Calculated properties

formula  space group  method  remark  net moment [μB per atom]
BeCo2O4  P-3m1, No. 164  r2SCAN  -  0.0
DyMgCo3Ni  R3m, No. 160  r2SCAN  4f moments left out  0.7
Nd2RhSn6  I4mm, No. 107  r2SCAN  4f moments left out  0.0
rock salt indium monoselenide  Fm-3m, No. 225  r2SCAN  -  0.0
YNi  Pm-3m, No. 221  PBE  -  0.0
sodium bismuth fluoride (NaBiF4)  I41/amd, No. 141  r2SCAN  -  0.0
ThSiTe  P4/nmm, No. 129  r2SCAN+rVV10  -  0.0
K2Zn2Be2Si3O11  Imma, No. 74  r2SCAN  -  0.0